Formula & Space group & Case & Functional & Remark & Log10 of the vacancies per host atom needed to trap half of the O (100 °C) & Log10 of the vacancies per host atom needed to trap half of the O (400 °C) & Log10 of the vacancies per host atom needed to trap half of the O (800 °C) \\
\hline
TiB2 & P6/mmm & O trapped at a vacancy of Ti & r²SCAN+rVV10 on rescaled r²SCAN geometries & not checked against measurements & -28.5 & -16.3 & -10.7 \\
AlNi₃ & #221 & one O atom captured by the Al monovacancy & RPBE on rescaled r²SCAN geometries & not checked against measurements; run without spin, though r2SCAN would give the crystal moments & -14.9 & -8.7 & -5.8 \\
Ta & Im-3m & O trapped at a vacancy & r²SCAN+rVV10 on rescaled r²SCAN geometries & not checked against measurements & -12.4 & -7.0 & -4.5 \\
Mo₃Si & #223 & one O atom captured by the Mo monovacancy & PBEsol on rescaled r²SCAN geometries & not checked against measurements & -29.8 & -16.8 & -10.8 \\
CoSi & #198 & one O atom captured by the Si monovacancy & PBEsol on rescaled r²SCAN geometries & not checked against measurements & -29.3 & -16.5 & -10.6 \\
Os & #194 & O–vacancy complex & PBEsol on rescaled r²SCAN geometries & not checked against measurements & -50.3 & -28.0 & -17.7 \\
RuSi & #221 & one O atom captured by the Si monovacancy & r²SCAN+rVV10 on rescaled r²SCAN geometries & not checked against measurements & -15.2 & -8.4 & -5.3 \\
AlRh & #221 & one O atom captured by the Al monovacancy & RPBE on rescaled r²SCAN geometries & not checked against measurements & -3.8 & -2.6 & -2.1 \\
AlCo & #221 & one O atom captured by the Co monovacancy & r²SCAN+rVV10 on rescaled r²SCAN geometries & not checked against measurements; run without spin, though r2SCAN would give the crystal moments & -29.6 & -16.5 & -10.4 \\
Nb & #229 & O–vacancy complex & RPBE on rescaled r²SCAN geometries & not checked against measurements & -11.2 & -6.4 & -4.1 \\
TiSi & #62 & one O atom captured by the Ti monovacancy & PBEsol on rescaled r²SCAN geometries & not checked against measurements & -14.1 & -8.0 & -5.2 \\
RuAl & Pm-3m & O trapped at a vacancy of Al & PBEsol on rescaled r²SCAN geometries & not checked against measurements; the lone vacancy reconstructs, with one Ru atom moved from its own site to a site of Al & -13.8 & -7.9 & -5.2 \\
TiSi₂ & #70 & one O atom captured by the Si monovacancy & PBEsol on rescaled r²SCAN geometries & not checked against measurements & -27.9 & -15.6 & -9.9 \\